First-principles data

We ran r2SCAN on a crystalline WAlC2 gate on a-ZrO2, interfacial oxygen 7 nm⁻² (remark: a learned potential made the glass) and found that its work function of the parted electrode is 5.536 eV.
When a Ta3Ca gate on a-HfO2 is calculated with r2SCAN (remark: a learned potential made the glass), the work function of the parted electrode is 2.776 eV and the unrelaxed work of separation is 2.706 J/m².
When a largely disordered AgLa gate on a-Al2O3, interfacial oxygen 2 nm⁻² is calculated with r2SCAN (remark: a learned potential made the glass), the work function of the parted electrode is 2.727 eV and the unrelaxed work of separation is 3.041 J/m².
We ran r2SCAN on an Os3Pt gate on a-ZrO2 (remark: a learned potential made the glass) and found that its work function of the parted electrode is 4.970 eV and its unrelaxed work of separation is 2.058 J/m².
When largely disordered AlMg on amorphous ZrO2 with 4.5 O/nm² between them is calculated with r2SCAN (remark: a learned potential made the glass), the work function of the parted electrode is 3.790 eV.
We ran r2SCAN on a crystalline IrNi gate on a-ZrO2, interfacial oxygen 7 nm⁻² (remark: a learned potential made the glass) and found that its work function of the parted electrode is 6.283 eV and its unrelaxed work of separation is 1.979 J/m².
When a crystalline W3Ti gate on a-ZrO2, interfacial oxygen 2 nm⁻² is calculated with r2SCAN (remark: a learned potential made the glass), the work function of the parted electrode is 4.345 eV and the unrelaxed work of separation is 3.565 J/m².
We ran r2SCAN on a crystalline Ta3V gate on a-HfSiO4 (remark: a learned potential made the glass) and found that its work function of the parted electrode is 4.679 eV and its unrelaxed work of separation is 2.334 J/m².
When a crystalline HfW gate on a-ZrO2 is calculated with r2SCAN (remark: a learned potential made the glass), the work function of the parted electrode is 3.720 eV and the unrelaxed work of separation is 3.952 J/m².
When an Ir3Ni gate on a-HfO2 is calculated with r2SCAN (remark: a learned potential made the glass), the work function of the parted electrode is 4.875 eV and the unrelaxed work of separation is 1.792 J/m².
We ran r2SCAN on a crystalline Ag gate on a-HfO2, interfacial oxygen 4.5 nm⁻² (remark: a learned potential made the glass) and found that its work function of the parted electrode is 5.678 eV and its unrelaxed work of separation is 2.922 J/m².
We ran r2SCAN on a largely disordered Ba3Nb gate on a-HfO2, interfacial oxygen 4.5 nm⁻² (remark: a learned potential made the glass) and found that its work function of the parted electrode is 2.651 eV.